{"compound": "Y2O2Se", "space_group": "P-3m1", "system": "+2% uniaxial strain along [0001]", "method": "DFT-PBE", "lattice constant a [Å]": 3.825, "lattice constant c [Å]": 6.972, "density [g/cm³]": 5.428, "mean distance to the nearest neighbour [Å]": 2.427, "shortest distance from O to its first shell of neighbours [Å]": 2.284, "longest distance from O to its first shell of neighbours [Å]": 2.323}
{"compound": "alpha-CsCl", "system": "+0.75% isotropic strain within the (111) plane", "method": "DFT-PBEsol", "lattice constant a [Å]": 4.084, "density [g/cm³]": 4.105, "mean distance to the nearest neighbour [Å]": 3.505, "shortest distance from Cs to its first shell of neighbours [Å]": 3.505, "longest distance from Cs to its first shell of neighbours [Å]": 3.547, "strain normal to the (111) plane [%]": -0.578, "experiment": "unstrained CsCl (CsCl type, Pm-3m): a = 4.12 Å (from d-spacing of (100), powder X-ray diffraction), density = 3.988 g/cm³"}
{"compound": "monoclinic InNbO₂Te₂", "space_group": "P2₁", "system": "under uniaxial strain of +1% in the [001] direction", "method": "DFT-PBEsol", "lattice constant a [Å]": 6.409, "lattice constant b [Å]": 6.074, "lattice constant c [Å]": 6.485, "density [g/cm³]": 6.625, "mean distance to the nearest neighbour [Å]": 2.269, "shortest distance from O to its first shell of neighbours [Å]": 1.825}
{"compound": "tetragonal LuTlTe₂", "space_group": "I4/mcm", "method": "DFT-PBEsol", "lattice constant a [Å]": 8.279, "lattice constant c [Å]": 7.552, "density [g/cm³]": 8.143, "mean distance to the nearest neighbour [Å]": 3.071, "experiment": "LuTlTe2 (α-NaFeO2 type, R-3m): density = 7.73 g/cm³ (X-ray density)"}
{"compound": "Fe₂SSe", "system": "2D form, +3% uniaxial strain along the shortest lattice vector", "method": "DFT-PBEsol", "lattice constant a [Å]": 3.723, "lattice constant b [Å]": 7.073, "mean distance to the nearest neighbour [Å]": 2.166, "height between the outermost atoms [Å]": 2.765, "longest distance from Fe to its first shell of neighbours [Å]": 2.592, "transverse strain in the plane [%]": -1.447}
{"compound": "rhombohedral CuAlNCl", "space_group": "R3m", "method": "DFT-PBEsol", "lattice constant a [Å]": 3.388, "lattice constant c [Å]": 18.81, "density [g/cm³]": 3.728, "mean distance to the nearest neighbour [Å]": 2.013}
{"compound": "tetragonal CaIn₂Si₂", "space_group": "P4mm", "system": "under uniaxial strain of +0.5% in the [001] direction", "method": "DFT-PBEsol", "lattice constant a [Å]": 4.345, "lattice constant c [Å]": 7.190, "density [g/cm³]": 3.987, "mean distance to the nearest neighbour [Å]": 2.778, "shortest distance from Si to its first shell of neighbours [Å]": 2.688, "longest distance from Si to its first shell of neighbours [Å]": 3.169}
{"compound": "triclinic ScAlGa₆O₁₂", "space_group": "P1", "system": "+1.5% isotropic strain within the (001) plane", "method": "DFT-PBE", "lattice constant a [Å]": 6.303, "lattice constant b [Å]": 6.483, "lattice constant c [Å]": 6.649, "density [g/cm³]": 5.009, "mean distance to the nearest neighbour [Å]": 1.888, "shortest distance from Ga to its first shell of neighbours [Å]": 1.859}
{"compound": "orthorhombic NaNbO₃", "space_group": "Amm2", "system": "under uniaxial strain of -3% in the [010] direction", "method": "DFT-PBEsol", "lattice constant a [Å]": 3.929, "lattice constant b [Å]": 5.427, "lattice constant c [Å]": 5.727, "density [g/cm³]": 4.458, "mean distance to the nearest neighbour [Å]": 2.014, "shortest distance from Nb to its first shell of neighbours [Å]": 1.868, "experiment": "unstrained NaNbO3 (orthorhombic, Pbcm): density = 4.55 g/cm³"}
{"compound": "trigonal Ge₂Al₂Te₅", "space_group": "P3̄m1", "system": "at a pressure of 2 GPa", "method": "rev-vdW-DF2", "lattice constant a [Å]": 4.055, "lattice constant c [Å]": 16.41, "density [g/cm³]": 5.952, "mean distance to the nearest neighbour [Å]": 2.833, "shortest distance from Al to its first shell of neighbours [Å]": 2.713, "longest distance from Al to its first shell of neighbours [Å]": 2.960}
{"compound": "Sr2HfTiO6", "space_group": "Fm-3m", "method": "DFT-PBE", "lattice constant a [Å]": 8.076, "density [g/cm³]": 6.275, "mean distance to the nearest neighbour [Å]": 2.157, "shortest distance from O to its first shell of neighbours [Å]": 1.971, "longest distance from O to its first shell of neighbours [Å]": 2.067}
{"compound": "monoclinic Fe₂CoPd₂Ni₃", "space_group": "C2/m", "system": "+1.6% isotropic strain within the (010) plane", "method": "DFT-PBEsol", "lattice constant a [Å]": 9.002, "lattice constant b [Å]": 5.092, "lattice constant c [Å]": 5.153, "density [g/cm³]": 9.585, "mean distance to the nearest neighbour [Å]": 2.546, "shortest distance from Pd to its first shell of neighbours [Å]": 2.546}
{"compound": "tetragonal Mo₂N", "space_group": "I4₁/amd", "system": "+1.2% isotropic strain within the (001) plane", "method": "DFT-PBEsol", "lattice constant a [Å]": 4.266, "lattice constant c [Å]": 7.858, "density [g/cm³]": 9.561, "mean distance to the nearest neighbour [Å]": 2.063, "shortest distance from Mo to its first shell of neighbours [Å]": 2.063, "longest distance from Mo to its first shell of neighbours [Å]": 2.136, "experiment": "unstrained Mo2N (tetragonal, I41/amd): a = 4.21, c = 8.06 Å; unstrained Mo2N (β, tetragonal, I41/amd): density = 9.3 g/cm³"}
{"compound": "rhombohedral LaAlO3", "space_group": "R-3c", "system": "+2% biaxial strain in the (11-20) plane", "method": "DFT (LDA)", "lattice constant a [Å]": 5.372, "lattice constant c [Å]": 13.21, "density [g/cm³]": 6.567, "mean distance to the nearest neighbour [Å]": 2.018, "shortest distance from Al to its first shell of neighbours [Å]": 1.889, "longest distance from Al to its first shell of neighbours [Å]": 1.912, "experiment": "unstrained LaAlO3 (perovskite, R-3c): density = 6.532 g/cm³ (from unit-cell volume); unstrained LaAlO3 (pseudo-cubic perovskite, R-3c): a = 3.79 Å (single crystal, pseudo-cubic lattice parameter)"}
{"compound": "hexagonal MoVS₂Se₂", "space_group": "P6̄m2", "method": "PBE+D3(BJ)", "lattice constant a [Å]": 3.207, "lattice constant c [Å]": 12.26, "density [g/cm³]": 5.613, "mean distance to the nearest neighbour [Å]": 2.436, "shortest distance from V to its first shell of neighbours [Å]": 2.461, "longest distance from V to its first shell of neighbours [Å]": 2.461}
{"compound": "orthorhombic SmNi₂Si", "space_group": "Pnma", "method": "DFT-PBE", "lattice constant a [Å]": 7.164, "lattice constant b [Å]": 6.347, "lattice constant c [Å]": 5.552}